First-principles data

CdAlGaSe3Te (P1, no. 1) | r²SCAN | computed band gap: 2.13 eV
YNi (Cmcm) | HSE (remark: doubtful: it relaxed to a cell whose proportions differ from the given one's by over 8%) | computed band gap: 0.00 eV
IrAgCu2 (P4/mmm, no. 123), at 10 GPa | MVS | computed band gap: 0.00 eV
CsIrO2 (R-3m, no. 166) | HSE | computed band gap: 2.93 eV
Ag2CdGeTe2Se2 (C2), -1.5% biaxial strain in the (100) plane | evGW0@r²SCAN | computed band gap: 0.61 eV
ordered Ta0.6Nb0.4N (P-6m2, no. 187) | GGA-PBEsol | computed band gap: 0.00 eV
MoTi3C4 (I4/mmm, no. 139) | GGA-PBEsol | computed band gap: 0.00 eV
CsLiZnO2 (I-4m2, no. 119) | HSE | computed band gap: 4.15 eV
HgGaSbTe (R3m, no. 160) | HISS+SOC (remark: doubtful: so small a gap may close between the k-points) | computed band gap: 0.09 eV
CsGaTe2 (C2, no. 5) | HSE | computed band gap: 2.27 eV
Ba2SrCa (Cmmm) | HSE | computed band gap: 0.00 eV
CuAlSnSe4 (I-4) | HSE | computed band gap: 1.78 eV; vs experimental value: CuAlSnSe4 (tetragonal): band gap 1.9 eV
Cu2O (Pn-3m, no. 224), +2.25% uniaxial strain along [111], other dimensions held | HSE12s | computed band gap: 2.21 eV; vs experimental value: unstrained Cu2O (Pn-3m): band gap 2.1 eV (298 K)
Ga4NP2As (Pmm2), on the lattice of Al4NP2As | r²SCAN | computed band gap: 0.69 eV
SrHfO3 (Cmcm, no. 63), +1% biaxial strain in the (001) plane | TASK | computed band gap: 5.41 eV; vs experimental value: unstrained SrHfO3 (cubic perovskite, Pm-3m): band gap 6.1 eV
Ba2CrVSO5 (I4mm, no. 107) | OFR2 (remark: not the ground state) | computed band gap: 0.29 eV